[HSE06 + transition-state theory with a kT/h prefactor] O dangling bond (backed by one Si) near the interface of SiO2 on Si(001), 3.8 Å into the amorphous SiO2 from interface 1, total charge 0, reaction: O-H + H′2 → O-H′ + HH′ (remark: one path at one site in one model; the reactants have a lower arrangement; this method missed its lab check): log10 k_f (k_f in s⁻¹, ZPE-corrected) at 125 °C = -21.7, log10 k_f (k_f in s⁻¹, ZPE-corrected) at 400 °C = -7.3
[LC-ωPBE + transition-state theory with a kT/h prefactor] SiO2 on Si0.75Ge0.25(110) strained to Si, Si dangling bond (backed by three Si, a centre of the Pb family) near the interface, 0.9 Å into the Si0.75Ge0.25 from interface 1, total charge 0, reaction: Si• + HCl → Si-Cl + H (remark: one path at one site in one model; the released atom ends up bonded, not free; not checked against measurements): log10 k_f (k_f in s⁻¹, ZPE-corrected) at 125 °C = 10.0, log10 k_f (k_f in s⁻¹, ZPE-corrected) at 400 °C = 11.4
[r2SCAN + transition-state theory with a kT/h prefactor] a regular O atom near the interface of amorphous SiO2 on amorphous InGaZnO4, 0.8 Å into the amorphous InGaZnO4 from interface 1, total charge +1, reaction: O-H → H on another O, sought towards the channel's middle (remark: one path at one site in one model; may include a change elsewhere in the stack; not checked against measurements): log10 k_f (k_f in s⁻¹, ZPE-corrected) at 125 °C = -1.7, log10 k_f (k_f in s⁻¹, ZPE-corrected) at 400 °C = 4.5, log10 of the reverse-reaction rate per second with zero-point vibrational energy correction, 125 °C = 4.9, log10 of the reverse-reaction rate per second with zero-point vibrational energy correction, 400 °C = 8.4
[HSE06 + transition-state theory with a kT/h prefactor] Si dangling bond with two Si and one O back bonds near the Si(001)/HfSiO4 interface, 0.6 Å into the Si from interface 2, the lower (001) face of Si against HfSiO4, total charge +1, reaction: Si-H + H on an anion → bare Si + H2 (remark: one path at one site in one model; the reactants have a lower arrangement; this method missed its lab check): log10 k_f (k_f in s⁻¹, ZPE-corrected) at 125 °C = 4.8, log10 k_f (k_f in s⁻¹, ZPE-corrected) at 400 °C = 8.3
[RPBE + transition-state theory with a kT/h prefactor] an O dangling bond (backed by one Si) near the interface of SiO2 on the polar faces of 4H-SiC, 3.3 Å into the amorphous SiO2 from interface 1, the Si face, (0001), of 4H-SiC against SiO2, total charge 0, reaction: O-H + H′2 → O-H′ + HH′ (remark: one path at one site in one model; the same calculation in HSE06 missed its lab check): log10 k_f (k_f in s⁻¹, ZPE-corrected) at 125 °C = -27.0, log10 k_f (k_f in s⁻¹, ZPE-corrected) at 400 °C = -10.5, log10 of the reverse-reaction rate per second with zero-point vibrational energy correction, 125 °C = -27.5, log10 of the reverse-reaction rate per second with zero-point vibrational energy correction, 400 °C = -10.8
[HSE06 + transition-state theory with a kT/h prefactor] regular Si-O bond near the interface of orthorhombic Hf0.5Zr0.5O2(100) on amorphous SiO2, 0.6 Å into the amorphous SiO2 from interface 1, total charge 0, reaction: Si-O + H2 → Si-H + H-O (remark: one path at one site in one model; may include a change elsewhere in the stack; not checked against measurements): log10 k_f (k_f in s⁻¹, ZPE-corrected) at 125 °C = -23.3, log10 k_f (k_f in s⁻¹, ZPE-corrected) at 400 °C = -8.3, log10 of the reverse-reaction rate per second with zero-point vibrational energy correction, 125 °C = 5.5, log10 of the reverse-reaction rate per second with zero-point vibrational energy correction, 400 °C = 8.8
[HSE06 + transition-state theory with a kT/h prefactor] (Si2Ga)≡N• dangling bond near the Si3N4/polar GaN interfaces, 1.3 Å into the amorphous Si3N4 from interface 1, the Ga face, (0001), of GaN against Si3N4, total charge +1, reaction: N-H + H on an anion → bare N + H2 (remark: one path at one site in one model; the bonds that change differ from those named; more than one step, with one saddle converged; a lower spin state wasn't relaxed; no saddle lies above both ends; not checked against measurements): log10 k_f (k_f in s⁻¹, ZPE-corrected) at 125 °C = -50.6, log10 k_f (k_f in s⁻¹, ZPE-corrected) at 400 °C = -24.4
[r2SCAN + transition-state theory with a kT/h prefactor] vacant O site near the boundary between non-crystalline HfO2 and non-crystalline SiO2, 2.7 Å into the amorphous HfO2 from interface 1, total charge +1, reaction: H in the O vacancy → the vacancy + H on a nearby anion (remark: one path at one site in one model; not checked against measurements): log10 k_f (k_f in s⁻¹, ZPE-corrected) at 125 °C = -28.6, log10 k_f (k_f in s⁻¹, ZPE-corrected) at 400 °C = -11.4, log10 of the reverse-reaction rate per second with zero-point vibrational energy correction, 125 °C = 9.7, log10 of the reverse-reaction rate per second with zero-point vibrational energy correction, 400 °C = 11.2
[r2SCAN + transition-state theory with a kT/h prefactor] a Si dangling bond (backed by two Si and one O) near the interface of HfO2 on Si(001), 0.6 Å into the Si from interface 2, the lower (001) face of Si against HfO2, total charge 0, reaction: Si-H → H in one of that atom's back bonds (remark: one path at one site in one model; the same calculation in HSE06 missed its lab check): log10 k_f (k_f in s⁻¹, ZPE-corrected) at 125 °C = -11.8, log10 k_f (k_f in s⁻¹, ZPE-corrected) at 400 °C = -1.4
[HSE06 + transition-state theory with a kT/h prefactor] threefold-coordinated Ge atom with one dangling bond and three Ge neighbours, near the interface between Al2O3 and Ge(001), 0.6 Å into the Ge from interface 2, the lower (001) face of Ge against Al2O3, total charge 0, reaction: Ge• + H2 → Ge-H + H (remark: one path at one site in one model; the released atom ends up bonded, not free; an end point may not be fully relaxed; not checked against measurements): log10 k_f (k_f in s⁻¹, ZPE-corrected) at 125 °C = -2.9, log10 k_f (k_f in s⁻¹, ZPE-corrected) at 400 °C = 3.8
[RPBE + transition-state theory with a kT/h prefactor] regular Hf-O bonding site near the all-amorphous interface of HfO2 on InGaZnO4, 2.3 Å into the amorphous HfO2 from interface 1, total charge 0, reaction: Hf-O + H2 → Hf-H + H-O (remark: one path at one site in one model; not checked against measurements): log10 k_f (k_f in s⁻¹, ZPE-corrected) at 125 °C = 9.5, log10 k_f (k_f in s⁻¹, ZPE-corrected) at 400 °C = 11.1, log10 of the reverse-reaction rate per second with zero-point vibrational energy correction, 125 °C = 10.8, log10 of the reverse-reaction rate per second with zero-point vibrational energy correction, 400 °C = 11.9
[r2SCAN + transition-state theory with a kT/h prefactor] regular Hf-O bonding site near the all-amorphous interface of HfO2 on In2O3, 2.0 Å into the amorphous HfO2 from interface 1, total charge 0, reaction: Hf-O + H2O → Hf-OH + H-O (remark: one path at one site in one model; the bonds that change differ from those named; may include a change elsewhere in the stack; not checked against measurements): log10 k_f (k_f in s⁻¹, ZPE-corrected) at 125 °C = -3.9, log10 k_f (k_f in s⁻¹, ZPE-corrected) at 400 °C = 3.2, log10 of the reverse-reaction rate per second with zero-point vibrational energy correction, 125 °C = -4.4, log10 of the reverse-reaction rate per second with zero-point vibrational energy correction, 400 °C = 2.9
[RPBE + transition-state theory with a kT/h prefactor] As DB (neighbors: 2 Ga, 1 Al) near the Al2O3/GaAs(001) interface (As-terminated GaAs), 1.0 Å into the GaAs from interface 2, the lower As-terminated (001) face of GaAs against Al2O3, total charge 0, reaction: As• + H2 → As-H + H (remark: one path at one site in one model; the released atom ends up bonded, not free; not checked against measurements): log10 k_f (k_f in s⁻¹, ZPE-corrected) at 125 °C = 8.8, log10 k_f (k_f in s⁻¹, ZPE-corrected) at 400 °C = 10.7
[r2SCAN+rVV10 + transition-state theory with a kT/h prefactor] O vacancy close to the SiO2/GaN interface for the two polar orientations of GaN, 3.0 Å into the amorphous SiO2 from interface 1, the Ga face, (0001), of GaN against SiO2, total charge 0, reaction: Si-Si + H2 → Si-H + H-Si (remark: one path at one site in one model; may include a change elsewhere in the stack; not checked against measurements): log10 k_f (k_f in s⁻¹, ZPE-corrected) at 125 °C = -19.5, log10 k_f (k_f in s⁻¹, ZPE-corrected) at 400 °C = -6.0, log10 of the reverse-reaction rate per second with zero-point vibrational energy correction, 125 °C = -18.7, log10 of the reverse-reaction rate per second with zero-point vibrational energy correction, 400 °C = -5.6
[r2SCAN+rVV10 + transition-state theory with a kT/h prefactor] a Ge dangling bond (backed by two Si and one Ge) near the interface of SiO2 on relaxed Si0.25Ge0.75(001), 1.4 Å into the Si0.25Ge0.75 from interface 1, total charge 0, reaction: Ge• + H2 → Ge-H + H (remark: one path at one site in one model; the released atom ends up bonded, not free; the same calculation in HSE06 missed its lab check): log10 k_f (k_f in s⁻¹, ZPE-corrected) at 125 °C = -2.2, log10 k_f (k_f in s⁻¹, ZPE-corrected) at 400 °C = 4.2, log10 of the reverse-reaction rate per second with zero-point vibrational energy correction, 125 °C = 1.2, log10 of the reverse-reaction rate per second with zero-point vibrational energy correction, 400 °C = 6.2
[r2SCAN + transition-state theory with a kT/h prefactor] Si dangling orbital (•Si≡Ge2O) in the near-interface region of HfO2/SiO2 on (001)-oriented Si0.75Ge0.25 strained to the Si lattice, 0.4 Å into the Si0.75Ge0.25 from interface 4, the lower (001) face of Si0.75Ge0.25 against SiO2, total charge 0, reaction: Si• + H2 → Si-H + H (remark: one path at one site in one model; the released atom ends up bonded, not free; the same calculation in HSE06 missed its lab check): log10 k_f (k_f in s⁻¹, ZPE-corrected) at 125 °C = 2.3, log10 k_f (k_f in s⁻¹, ZPE-corrected) at 400 °C = 6.9
[RPBE + transition-state theory with a kT/h prefactor] an O vacancy near the interface of GeO2 on Ge(001), 5.1 Å into the amorphous GeO2 from interface 2, total charge 0, reaction: Ge-Ge + H2 → Ge-H + H-Ge (remark: one path at one site in one model; may include a change elsewhere in the stack; not checked against measurements): log10 k_f (k_f in s⁻¹, ZPE-corrected) at 125 °C = -6.2, log10 k_f (k_f in s⁻¹, ZPE-corrected) at 400 °C = 1.8, log10 of the reverse-reaction rate per second with zero-point vibrational energy correction, 125 °C = -12.9, log10 of the reverse-reaction rate per second with zero-point vibrational energy correction, 400 °C = -2.1
[HISS + transition-state theory with a kT/h prefactor] an N dangling bond (backed by two Si) near the interface of Si3N4 on the polar faces of Al0.25Ga0.75N, 1.8 Å into the amorphous Si3N4 from interface 2, the N face, (000-1), of Al0.25Ga0.75N against Si3N4, total charge 0, reaction: among the atoms of N• + H2, a step that breaks N-H and N-H and forms N-Si, N-H and Si-H (remark: one path at one site in one model; a more direct path may be much lower; the dangling bond's spin starts on another atom; more than one step, with one saddle converged; not checked against measurements): log10 k_f (k_f in s⁻¹, ZPE-corrected) at 125 °C = -16.0, log10 k_f (k_f in s⁻¹, ZPE-corrected) at 400 °C = -4.0
[HSE06 + transition-state theory with a kT/h prefactor] vacant oxygen site near the boundary between amorphous Al2O3 and the (-201) face of β-phase Ga2O3, 3.3 Å into the β-Ga2O3 from interface 1, total charge +1, reaction: H in the O vacancy → the vacancy + H on a nearby anion (remark: one path at one site in one model; not checked against measurements): log10 k_f (k_f in s⁻¹, ZPE-corrected) at 125 °C = -17.1, log10 k_f (k_f in s⁻¹, ZPE-corrected) at 400 °C = -4.6
[HISS + transition-state theory with a kT/h prefactor] an O vacancy near the interface of amorphous Al2O3 on amorphous In3GaZn2O8, 2.6 Å into the amorphous In3GaZn2O8 from interface 1, total charge +2, reaction: among the atoms of H in the O vacancy + H on a nearby anion, a step that breaks In-H, Zn-H and O-H and forms In-H and O-H (remark: one path at one site in one model; a more direct path may be much lower; not checked against measurements): log10 k_f (k_f in s⁻¹, ZPE-corrected) at 125 °C = -10.9, log10 k_f (k_f in s⁻¹, ZPE-corrected) at 400 °C = -0.9, log10 of the reverse-reaction rate per second with zero-point vibrational energy correction, 125 °C = -9.3, log10 of the reverse-reaction rate per second with zero-point vibrational energy correction, 400 °C = 0.0
[HISS + transition-state theory with a kT/h prefactor] regular Al-O bonding site near the all-amorphous interface of Al2O3 on InGaZn4O7, 2.9 Å into the amorphous Al2O3 from interface 1, total charge 0, reaction: Al-O + H2O → Al-OH + H-O (remark: one path at one site in one model; the bonds that change differ from those named; more than one step, with one saddle converged; not checked against measurements): log10 k_f (k_f in s⁻¹, ZPE-corrected) at 125 °C = -2.8, log10 k_f (k_f in s⁻¹, ZPE-corrected) at 400 °C = 3.9, log10 of the reverse-reaction rate per second with zero-point vibrational energy correction, 125 °C = 1.0, log10 of the reverse-reaction rate per second with zero-point vibrational energy correction, 400 °C = 6.1
[r2SCAN+rVV10 + transition-state theory with a kT/h prefactor] Si(001)/Si2N2O system, Si dangling bond (backed by three Si, a centre of the Pb family) near the interface, 0.8 Å into the Si from interface 1, total charge 0, reaction: Si-H + H′2 → Si-H′ + HH′ (remark: one path at one site in one model; the same calculation in HSE06 missed its lab check): log10 k_f (k_f in s⁻¹, ZPE-corrected) at 125 °C = -16.4, log10 k_f (k_f in s⁻¹, ZPE-corrected) at 400 °C = -4.2, log10 of the reverse-reaction rate per second with zero-point vibrational energy correction, 125 °C = -17.7, log10 of the reverse-reaction rate per second with zero-point vibrational energy correction, 400 °C = -4.9
[HSE06 + transition-state theory with a kT/h prefactor] carbon dangling bond back-bonded to three silicon atoms near the interface of Al2O3 with the (0001) face of 4H-SiC, 0.9 Å into the 4H-SiC from interface 2, the C face, (000-1), of 4H-SiC against Al2O3, total charge +1, reaction: among the atoms of C-H + H in a bond of the channel, a step that breaks C-Si, C-H and Al-H and forms C-H and C-Al (remark: one path at one site in one model; a more direct path may be much lower; the reactants have a lower arrangement; this method missed its lab check): log10 k_f (k_f in s⁻¹, ZPE-corrected) at 125 °C = -5.8, log10 k_f (k_f in s⁻¹, ZPE-corrected) at 400 °C = 2.1
[r2SCAN+rVV10 + transition-state theory with a kT/h prefactor] regular Si-Ge bond near the interface of SiO2 on Ge(001), 0.2 Å into the amorphous SiO2 from interface 2, total charge 0, reaction: Si-Ge + H2 → Si-H + H-Ge (remark: one path at one site in one model; the reactants have a lower arrangement; not checked against measurements): log10 k_f (k_f in s⁻¹, ZPE-corrected) at 125 °C = -13.2, log10 k_f (k_f in s⁻¹, ZPE-corrected) at 400 °C = -2.3